monoclinic SnCa5Te6 in C2/m, No. 12 was studied in HSE06, where its theoretical Eg (direct) equals 2.67 eV, its theoretical E_gap with SO coupling equals 2.22 eV and its theoretical smallest direct gap including spin–orbit coupling (SOC) equals 2.61 eV.
Within r2SCAN+rVV10, α-platinum(IV) iodide is found to have an average Pt Bader charge of 0.08 e and an average I Bader charge of -0.02 e.